DFT results

Calculations on Sr_Al in ordered In0.75Al0.25As (P-43m) (alloy with ordered site occupancies) with r2SCAN+rVV10 yield a nearest-neighbour Sr–As distance, charge state 0 of 2.91 Å, a distance of the Sr atom from the lattice site, charge 0 of 0.62 Å, a nearest-neighbour Sr–As distance, charge state -1 of 2.91 Å and a distance of the Sr atom from the lattice site, charge -1 of 0.45 Å.